DFT results

Formula  Symmetry  Theory  Result
CuIn2Te4  C2/m  r2SCAN+rVV10  elastic stiffness C44 17.6 GPa; elastic stiffness C55 17.6 GPa; elastic stiffness C66 9.9 GPa; elastic stiffness C15 -14.0 GPa; elastic stiffness C25 -2.6 GPa; elastic stiffness C35 -18.9 GPa
Mn3SiS2F6  C2  r2SCAN+U  elastic stiffness C11 70.6 GPa; elastic stiffness C12 61.6 GPa; elastic stiffness C13 48.7 GPa; elastic stiffness C22 86.1 GPa; elastic stiffness C23 49.5 GPa; elastic stiffness C33 109 GPa
Y4NS3  Cmmm  r2SCAN  elastic stiffness C44 55.6 GPa; elastic stiffness C55 108 GPa; elastic stiffness C66 50.4 GPa
CoFe2Se4  C2/m  r2SCAN  elastic stiffness C44 43.4 GPa; elastic stiffness C55 19.6 GPa; elastic stiffness C66 14.5 GPa; elastic stiffness C15 8.2 GPa; elastic stiffness C25 15.1 GPa; elastic stiffness C35 23.2 GPa
Ca5VO6  C2/m  r2SCAN+U  elastic stiffness C44 91.9 GPa; elastic stiffness C55 92.2 GPa; elastic stiffness C66 83.5 GPa; elastic stiffness C15 -11.0 GPa; elastic stiffness C25 9.4 GPa; elastic stiffness C35 -0.2 GPa
SrMnF6  P-31c  r2SCAN+U  elastic stiffness C11 29.2 GPa; elastic stiffness C12 8.6 GPa; elastic stiffness C13 11.3 GPa; elastic stiffness C33 44.3 GPa; elastic stiffness C44 13.3 GPa; elastic stiffness C15 -11.7 GPa
NaLi3CoTeO6  C2  r2SCAN+U  elastic stiffness C46 -10.9 GPa
LaNb7O12  P21/c  r2SCAN  elastic stiffness C46 3.8 GPa
NiPdGa  Pnma  r2SCAN  elastic stiffness C11 193 GPa; elastic stiffness C12 156 GPa; elastic stiffness C13 126 GPa; elastic stiffness C22 250 GPa; elastic stiffness C23 161 GPa; elastic stiffness C33 254 GPa
AgMg2SnSe4  I-42m  r2SCAN+rVV10  elastic stiffness C11 55.1 GPa; elastic stiffness C12 43.5 GPa; elastic stiffness C13 43.6 GPa; elastic stiffness C33 54.7 GPa; elastic stiffness C44 3.5 GPa; elastic stiffness C66 11.4 GPa
C12H10Cu3N36O2  P-1  r2SCAN+rVV10  elastic stiffness C45 -2.5 GPa; elastic stiffness C46 5.1 GPa; elastic stiffness C56 -0.4 GPa
Ti3Nb3Sb2  Pmm2  r2SCAN  elastic stiffness C11 235 GPa; elastic stiffness C12 94.3 GPa; elastic stiffness C13 106 GPa; elastic stiffness C22 226 GPa; elastic stiffness C23 113 GPa; elastic stiffness C33 234 GPa
Zr3CS3  P21/m  r2SCAN  elastic stiffness C44 60.4 GPa; elastic stiffness C55 49.8 GPa; elastic stiffness C66 76.8 GPa; elastic stiffness C15 -3.4 GPa; elastic stiffness C25 -0.5 GPa; elastic stiffness C35 -5.9 GPa
Ta2IrS6  C2/m  r2SCAN+rVV10  elastic stiffness C44 58.5 GPa; elastic stiffness C55 12.2 GPa; elastic stiffness C66 12.9 GPa; elastic stiffness C15 -1.7 GPa; elastic stiffness C25 2.7 GPa; elastic stiffness C35 21.7 GPa
Ca2SiF8  C2/m  r2SCAN  elastic stiffness C44 22.6 GPa; elastic stiffness C55 57.0 GPa; elastic stiffness C66 9.8 GPa; elastic stiffness C15 -9.7 GPa; elastic stiffness C25 13.3 GPa; elastic stiffness C35 -5.9 GPa
Rb3SmP2S8  P21  r2SCAN+rVV10  elastic stiffness C11 31.6 GPa; elastic stiffness C12 10.2 GPa; elastic stiffness C13 22.1 GPa; elastic stiffness C22 55.3 GPa; elastic stiffness C23 8.1 GPa; elastic stiffness C33 32.3 GPa